Q: What does GGA-PBEsol give for WMo3O8 (space group Immm) (on the lattice of WTi3O8)?
A: The D(E) averaged from about 0.4 eV below to about 0.4 eV above EF is 0.484 states/eV per atom.

Task: estimate the HSE result for HfTi2PdNi3P4 (space group Pm) (+2% biaxial strain in the (001) plane).
Answer: D(E) averaged from about 0.4 eV below to about 0.4 eV above EF 0.180 states/eV per atom, strain energy per atom 10.13 meV per atom and mean in-plane stress (negative in compression) 5.604 GPa

Task: estimate the LDA result for BaLa5Se8 (space group I-4) (on the lattice of BaLa5S8).
Answer: D(E) averaged from about 0.4 eV below to about 0.4 eV above EF 0.537 states/eV per atom

Q: What does MS-B86bl give for Zr4S2Se5Te (space group P3m1) (+0.75% biaxial strain in the (0001) plane)?
A: The D(E) averaged from about 0.4 eV below to about 0.4 eV above EF is 0.222 states/eV per atom.

Task: estimate the GGA-PBEsol result for Au6InSn (space group Fmmm).
Answer: D(E) averaged from about 0.4 eV below to about 0.4 eV above EF 0.330 states/eV per atom

Q: What does GGA-PBEsol give for TaSnSi4CGe5 (space group R3)?
A: The D(E) averaged from about 0.4 eV below to about 0.4 eV above EF is 0.431 states/eV per atom.

Task: estimate the optB88-vdW result for LaMnNP (space group P4/nmm) (spins ferromagnetic).
Answer: D(E) averaged from about 0.4 eV below to about 0.4 eV above EF 0.459 states/eV per atom, spin polarization P close to the Fermi level -12.17 % and maximum local spin moment 1.405 μ_B

Q: What does AM05 give for Ru4CoPtAl6 (space group P4/mmm) (-0.5% biaxial strain in the (001) plane)?
A: The D(E) averaged from about 0.4 eV below to about 0.4 eV above EF is 0.602 states/eV per atom.

Task: estimate the WC result for Fe5Pt6Pd (space group Cmmm).
Answer: D(E) averaged from about 0.4 eV below to about 0.4 eV above EF 0.864 states/eV per atom, spin polarization P close to the Fermi level -39.74 % and maximum local spin moment 3.124 μ_B

Task: estimate the r²SCAN result for In3Al3N2As4 (space group P3m1).
Answer: D(E) averaged from about 0.4 eV below to about 0.4 eV above EF 0.078 states/eV per atom

Q: What does HISS give for YZnAl (space group P63/mmc) (on the lattice of YZnSn)?
A: The D(E) averaged from about 0.4 eV below to about 0.4 eV above EF is 0.471 states/eV per atom.

Q: What does WC give for InGeTe2 (space group Fd-3m)?
A: The D(E) averaged from about 0.4 eV below to about 0.4 eV above EF is 0.406 states/eV per atom.

Q: What does r2SCAN+SOC give for V5W3Pd4 (space group I4mm) (I4mm order with 67% unlike pairs)?
A: The D(E) averaged from about 0.4 eV below to about 0.4 eV above EF is 0.760 states/eV per atom.

Task: estimate the GGA-PBEsol result for Sc6PBi5 (space group C2/m).
Answer: D(E) averaged from about 0.4 eV below to about 0.4 eV above EF 0.296 states/eV per atom

Task: estimate the GGA-PBEsol result for orthorhombic perovskite SRO (+0.75% shear strain between [100] and [010]).
Answer: D(E) averaged from about 0.4 eV below to about 0.4 eV above EF 0.834 states/eV per atom, strain energy per atom 0.137 meV per atom and shearing stress 0.505 GPa

Q: What does LDA give for Ag3CuBr8 (space group R-3m) (at 2 GPa)?
A: The D(E) averaged from about 0.4 eV below to about 0.4 eV above EF is 0.748 states/eV per atom.